At the r2SCAN+rVV10 level, a bilayer of GaSe-type GaInS2 (S-Ga-In-S from the bottom) on ZrS2 sliding from AbC AbbA to AbC BccB stacking (site letters run upward, cations lowercase and anions uppercase, layers constrained to equal in-plane lattice constants) (remark: not checked against measurements) shows an interlayer binding energy (in AbC AbbA stacking) of 16.12 meV/Å², a sliding barrier (out of AbC AbbA stacking) of 20.84 meV per unit cell, a sliding barrier per area (out of AbC AbbA stacking) of 1.764 meV/Å² and a sliding barrier (out of AbC BccB stacking) of 8.89 meV per unit cell.

According to DFT-LDA, 6L MoS₂ (AbA BcB AbA BcB CaC AbA) (stacking written from the bottom layer up, anion sites capitalized) (remark: not checked against measurements; the LDA lacks long-range dispersion) has an interlayer binding energy (per interface) of 12.56 meV/Å².

According to rev-vdW-DF2, a parallel bilayer of SnS2 on ZrS2 sliding from AbC AbC to AbC BcA stacking (sites lettered from the bottom, anions in capitals, strained to a common lattice) (remark: not checked against measurements; this method probably binds layers somewhat too strongly) has an interlayer binding energy (in AbC AbC stacking) of 18.31 meV/Å², a sliding barrier (out of AbC AbC stacking) of 25.45 meV per unit cell, a sliding barrier per area (out of AbC AbC stacking) of 2.185 meV/Å² and a sliding barrier (out of AbC BcA stacking) of 6.29 meV per unit cell.

According to optB86b-vdW, a PtSSe/PtSe₂ van der Waals bilayer sliding from AbC AcB to AbC BaC stacking, upper PtSSe layer with S facing PtSe₂, Se facing vacuum and Pt in between (site letters run upward, cations lowercase and anions uppercase, layers constrained to equal in-plane lattice constants) (remark: not checked against measurements; sensitive to the choice of valence shells) has an interlayer binding energy (in AbC BaC stacking) of 25.62 meV/Å², a sliding barrier (out of AbC BaC stacking) of 36.30 meV per unit cell, a sliding barrier per area (out of AbC BaC stacking) of 3.119 meV/Å², a sliding barrier (out of AbC AcB stacking) of 23.33 meV per unit cell and a peak interlayer shear stress (out of AbC BaC stacking) of 705 MPa.